DFT results

When trigonal Ta2Ba3RaO9 in #164 is calculated with r2SCAN meta-GGA, the formation energy is -3.17 eV/atom.

We ran HSEsol on tetragonal Bi2BaO2F4 in #139 and found that its formation energy is -2.53 eV/atom.

We ran r2SCAN+rVV10 on triclinic Ni11Sr4O25 in #2 and found that its formation energy is -1.47 eV/atom.

We ran r2SCAN+U+rVV10 on VO(AsO4) in P4/n and found that its formation energy is -1.80 eV/atom.

We ran DFT (PBE) on orthorhombic ScLiSiO4 in #63 and found that its formation energy is -2.93 eV/atom.

When CaMo2B6 in R-3m is calculated with DFT (PBE), the formation energy is -0.40 eV/atom.

We ran r2SCAN meta-GGA on monoclinic Cu2Lu2Se3S in #4 and found that its formation energy is -1.36 eV/atom.

When LaNiSb in P63/mmc (no spin) is calculated with r2SCAN meta-GGA, the formation energy is -0.97 eV/atom.

We ran r2SCAN meta-GGA on Nb3B2 in P4/mbm and found that its formation energy is -0.71 eV/atom.

When Sc2Fe2C3 in C2/m is calculated with r2SCAN meta-GGA, the formation energy is -0.29 eV/atom.

We ran r2SCAN+rVV10 on monoclinic LiBO2 in #4 and found that its formation energy is -2.57 eV/atom. When LiBO2 (P21/c) is measured, the formation enthalpy is -246.7 kcal/mol (298 K).

When AgVF7 in P-1 is calculated with r2SCAN+U, the formation energy is -2.31 eV/atom.

We ran r2SCAN meta-GGA on tetragonal AlInBeTe4 in #82 and found that its formation energy is -0.50 eV/atom.

We ran r2SCAN+D4 on trigonal SeCl4O4 in #147 and found that its formation energy is -0.14 eV/atom.

When cubic CrAlRb2F6 in #225 is calculated with r2SCAN+U, the formation energy is -3.07 eV/atom.

We ran r2SCAN+D4 on cubic SClF3 in #215 and found that its formation energy is -1.39 eV/atom.